{"formula": "CsBC4N4", "sg": "I41/a", "case": "neutral N-on-B antisite, 40-atom cell, from the pure elements", "xc": "r2SCAN+D4", "defect formation energy [eV]": 2.86}
{"formula": "Ag1 Al6", "sg": "#166", "case": "neutral Ag antisite on the Al site (site 1 of 3), 28-atom cell, Ag-rich", "xc": "r2SCAN", "remark": "doubtful", "defect formation energy [eV]": 0.34}
{"formula": "Al4 Co1 Rh2", "sg": "#123", "case": "neutral vacancy on the Al sublattice, 28-atom cell, from the pure elements", "xc": "LDA", "remark": "doubtful: it includes the strain energy of another functional's geometry", "defect formation energy [eV]": 2.92}
{"formula": "As1 Pd8 Zn2", "sg": "#71", "case": "neutral vacancy on the Zn sublattice, 33-atom cell, from the pure elements", "xc": "PET-MAD-S 1.6 (machine-learned potential)", "defect formation energy [eV]": 2.62}
{"formula": "InAlSb2", "sg": "P-4m2", "case": "neutral Sb-on-Al antisite, 32-atom cell, from the pure elements", "xc": "r2SCAN", "defect formation energy [eV]": 1.92}
{"formula": "Ag1 Au2 Pd6", "sg": "#12", "case": "neutral vacancy on the Au sublattice, 36-atom cell, from the pure elements", "xc": "optB88-vdW", "remark": "doubtful: it includes the strain energy of another functional's geometry", "defect formation energy [eV]": 1.32}
{"formula": "Ag1 La2 Sr1", "sg": "#99", "case": "neutral vacancy on the La sublattice (next to 4 Ag, 8 La and 1 Sr), 32-atom cell, from the pure elements", "xc": "HSE06", "remark": "doubtful: it includes the strain energy of another functional's geometry", "defect formation energy [eV]": 1.29}
{"formula": "Ba2SnBiO6", "sg": "Fm-3m", "case": "neutral Sn vacancy, 40-atom cell, from the pure elements", "xc": "TM", "remark": "doubtful: it includes the strain energy of another functional's geometry", "defect formation energy [eV]": 5.40}
{"formula": "AuAgSb", "sg": "F-43m", "case": "neutral Sb vacancy, 24-atom cell, from the pure elements", "xc": "PBEsol", "defect formation energy [eV]": 1.87}
{"formula": "MgHg3Se2Te2", "sg": "Pmm2", "case": "neutral Te-on-Hg antisite (next to 4 Se), 32-atom cell, from the pure elements", "xc": "HSE06", "remark": "doubtful: it includes the strain energy of another functional's geometry", "defect formation energy [eV]": 1.72}
{"formula": "SrPd3Au2", "sg": "P6/mmm", "case": "neutral Au vacancy, 36-atom cell, from the pure elements", "xc": "r2SCAN+SOC", "remark": "doubtful: it includes the strain energy of another functional's geometry", "defect formation energy [eV]": 1.39}
{"formula": "Ru6 Si5 Zn1", "sg": "#12", "case": "neutral vacancy on the Si sublattice (site 2 of 3), 24-atom cell, from the pure elements", "xc": "PET-MAD-S 1.6 (machine-learned potential)", "defect formation energy [eV]": 3.11}